second transition structure for H2O2 oxidation of the Si-Ge bond in water, Si(OH)3-Ge(SiH3)3 cluster representing SiGe, 3 further explicit waters, etchant at 1 mol/L, multistep oxidation; at this point: Ge-O forms, Si-Ge breaks, O-O breaks and 2 H transfers by B3LYP-D4/C-PCM → Si-Ge distance (bond to the leaving group) 2.606 Å, magnitude of the imaginary frequency 302 cm-1
third activated complex of the reaction in which an aqueous HF2⁻ ion breaks the silicon–germanium bond of the SiGe model compound Si(GeH3)(OH)2-GeH3, 1 further explicit water, etchant at 1 mol/L, associative path; at this point: 2 H transfers by B3LYP-D4/C-PCM → Si-Ge distance (bond to the leaving group) 4.124 Å, magnitude of the imaginary frequency 962 cm-1
the third transition state in the aqueous cleavage of the Si-Ge bond of Si(OH)2F-GeH3 (a cluster model of SiGe) by F⁻, 3 further explicit waters, etchant at 1 mol/L, associative path; at this point: H transfer by B3LYP-D4/C-PCM → Si-Ge distance (bond to the leaving group) 4.119 Å, magnitude of the imaginary frequency 1140 cm-1
transition state 3 in the aqueous-phase Si–Ge scission of the SiGe model cluster SiH2(GeH3)-GeH3 by HF, 6 further explicit waters, etchant at 1 mol/L, associative path; at this point: H transfer by B3LYP-D4/C-PCM → Si-Ge distance (bond to the leaving group) 3.935 Å, magnitude of the imaginary frequency 813 cm-1
intermediate on the aqueous H2O2 oxidation pathway for the Si-Ge bond of the Si(GeH3)(OH)2-GeH3 cluster representing SiGe, 6 further explicit waters, etchant at 1 mol/L, multistep oxidation; at this point: adduct by B3LYP-D4/C-PCM → Si-Ge distance (bond to the leaving group) 2.432 Å
first intermediate on the reaction path for Si–Ge cleavage by OH⁻(aq) in SiGe modeled as the SiH2(GeH3)-GeH3 cluster, no further explicit waters, etchant at 1 mol/L, associative path; at this point: adduct by B3LYP-D4/C-PCM → Si-Ge distance (bond to the leaving group) 2.598 Å, Si-O distance (new bond) 1.723 Å, angle between the new bond and the bond to the leaving group 84 degrees
first intermediate on the reaction path for Si–Ge cleavage by NH2O⁻(aq) in SiGe modeled as the Si(GeH3)3-GeH3 cluster, 3 further explicit waters, etchant at 1 mol/L, associative path; at this point: adduct by B3LYP-D4/C-PCM → Si-Ge distance (bond to the leaving group) 2.396 Å, Si-O distance (new bond) 1.882 Å, angle between the new bond and the bond to the leaving group 94 degrees
first transition state in the aqueous cleavage of the Si-Ge bond of Si(OH)-Ge at a corner of a ten-atom cage cut from silicon and capped with H, as on a (111) face, with Si elsewhere (a cluster model of SiGe) by HF2⁻, 3 further explicit waters, etchant at 1 mol/L, associative path; at this point: Si-F forms by B3LYP-D4/C-PCM → Si-Ge distance (bond to the leaving group) 2.465 Å, magnitude of the imaginary frequency 124 cm-1, Si-F distance (forming bond) 2.195 Å, angle between the forming bond and the bond to the leaving group 174 degrees
the second intermediate in the aqueous cleavage of the Si-Ge bond of Si(OH)-Ge at a corner of a ten-atom cage cut from silicon and capped with H, as on a (111) face, with Si elsewhere (a cluster model of SiGe) by HF2⁻, 3 further explicit waters, etchant at 1 mol/L, associative path; at this point: with the bond broken and a new group on the center by B3LYP-D4/C-PCM → Si-Ge distance (bond to the leaving group) 3.245 Å, Si-F distance (new bond) 1.677 Å, angle between the new bond and the bond to the leaving group 172 degrees
the first transition state in the aqueous cleavage of the Si-Ge bond of Si(OH)3-Ge(GeH3)3 (a cluster model of SiGe) by HF, 3 further explicit waters, etchant at 1 mol/L, associative path; at this point: Si-F forms and 2 H transfers by B3LYP-D4/C-PCM → Si-Ge distance (bond to the leaving group) 2.405 Å, magnitude of the imaginary frequency 405 cm-1, Si-F distance (forming bond) 1.899 Å, angle between the forming bond and the bond to the leaving group 86 degrees
third activated complex of the reaction in which an aqueous NH2O⁻ ion breaks the silicon–germanium bond of the SiGe model compound Si(GeH3)3-GeH3, 3 further explicit waters, etchant at 1 mol/L, associative path; at this point: H transfer by B3LYP-D4/C-PCM → Si-Ge distance (bond to the leaving group) 4.736 Å, magnitude of the imaginary frequency 1291 cm-1
the third transition state in the aqueous cleavage of the Si-Ge bond of SiF3-Ge(SiH3)3 (a cluster model of SiGe) by OH⁻, 3 further explicit waters, etchant at 1 mol/L, associative path; at this point: Si-O forms by B3LYP-D4/C-PCM → Si-Ge distance (bond to the leaving group) 4.622 Å, magnitude of the imaginary frequency 41 cm-1, Si-O distance (forming bond) 2.817 Å, angle between the forming bond and the bond to the leaving group 76 degrees